Simulation summary

Q: What does r2SCAN+rVV10 give for silver copper sulfide [Cmcm]?
A: The magnetization M is 0.0 μB per atom.

Q: What does PBE0 give for O8Ru3Sr2 [C2/m]?
A: The magnetization M is 0.0 μB per atom.

Task: estimate the OFR2 result for V3Rh5 [Amm2].
Answer: magnetization M 0.0 μB per atom

Q: What does r2SCAN give for BFe6Ga2 [P-3m1]?
A: The magnetization M is 1.6 μB per atom.

Task: estimate the r2SCAN result for ordered Zr0.75Ti0.25O2 [Fmm2].
Answer: magnetization M 0.0 μB per atom

Q: What does r2SCAN give for paracostibite (cobalt antimony sulfide)?
A: The magnetization M is 0.0 μB per atom.

Task: estimate the r2SCANh result for Ba2O4V [P21/c] (remark: the magnetic order is undecided).
Answer: magnetization M 0.1 μB per atom

Task: estimate the r2SCAN+rVV10 result for As2Mg [I4122].
Answer: magnetization M 0.0 μB per atom

Q: What does r2SCAN give for EuAl [Pmmn]?
A: The magnetization M is 3.7 μB per atom.

Q: What does r2SCAN give for C3Ti2V [P-3m1]?
A: The magnetization M is 0.0 μB per atom.

Task: estimate the r2SCAN result for K4Al3Si3O12Cl [P-43n].
Answer: magnetization M 0.0 μB per atom

Task: estimate the r2SCAN result for AsCoOSm [P4/nmm] (remark: 4f moments left out; the magnetic order is undecided).
Answer: magnetization M 0.1 μB per atom

Q: What does r2SCAN give for Ca4AsCl5 [Cmmm]?
A: The magnetization M is 0.0 μB per atom.

Q: What does PBEsol give for rock-salt TiC [Fm-3m]?
A: The magnetization M is 0.0 μB per atom.

Task: estimate the optB86b-vdW result for Pd2Se3 [R-3m].
Answer: magnetization M 0.0 μB per atom

Task: estimate the r2SCAN+rVV10 result for magnesium thioaluminate [R-3m].
Answer: magnetization M 0.0 μB per atom

Q: What does r2SCAN give for BeMgTe2 [Pna21]?
A: The magnetization M is 0.0 μB per atom.

Task: estimate the r2SCANh result for Al2O3 [Pbcn].
Answer: magnetization M 0.0 μB per atom

Task: estimate the r2SCAN+rVV10 result for beta-copper(II) hypophosphite (remark: the magnetic order is undecided).
Answer: magnetization M 0.0 μB per atom

Q: What does r2SCAN give for Ba2ZnSi2O7 [P-421m]?
A: The magnetization M is 0.0 μB per atom.

Task: estimate the r2SCAN+U+rVV10 result for CuMn2O5 [C2/c].
Answer: magnetization M 0.6 μB per atom

Task: estimate the r2SCAN result for CoO6RuSr2 [C2/m].
Answer: magnetization M 0.0 μB per atom

Q: What does r2SCAN+rVV10 give for α-zirconium nitride iodide [Pmmn]?
A: The magnetization M is 0.0 μB per atom.

Task: estimate the r2SCAN result for BaCu4S4 [I4/m].
Answer: magnetization M 0.0 μB per atom